Calculated properties

At the rev-vdW-DF2//r²SCAN+rVV10 level, the reaction O-H* + Ir(MeCp)(chd) → O-Ir(chd)* + MeCpH (first ligand exchange; chd = 1,3-cyclohexadiene) on α-cristobalite SiO2(101) with 4.9 single silanols per nm² (1.63 nm² cell) (remark: not checked against measurements) shows an adsorption energy before reaction (negative if bound) of -0.79 eV, a reaction energy (from the separated reactants to the separated products) of 1.42 eV, a reaction energy (from the separated reactants to the separated products, at the best site found) of 1.08 eV, a reaction energy (from the separated reactants to the adsorbed products, before desorption) of 0.05 eV and a desorption energy of the gaseous product of 1.37 eV. According to r²SCAN+rVV10, the reaction Si3H8(g) → SiH(SiH3)2* + H* (dissociative adsorption) at the two atoms of one dimer (bare Ge and bare Ge) on clean silicon (001) surface with a 2×1 reconstruction (surface supercell of 2.36 nm²) (remark: not checked against measurements) has an adsorption energy before reaction (negative if bound) of -0.76 eV and a reaction energy (from the separated reactants to the product) of -2.19 eV. At the HSE06-D3(BJ)//r²SCAN+rVV10 with a ωB97M-V cluster correction level, the reaction O-H* + SiCl4 → O-SiCl3* + HCl (first ligand exchange) on Si(100)-(2×1), with one OH and one H on each dimer, and every OH on the same side of the row (1.18 nm² cell) (remark: not checked against measurements) shows an adsorption energy before reaction (negative if bound) of -0.43 eV, a reaction energy (from the separated reactants to the separated products) of -0.69 eV, a reaction energy (from the separated reactants to the adsorbed products, before desorption) of -0.87 eV and a desorption energy of the gaseous product of 0.18 eV.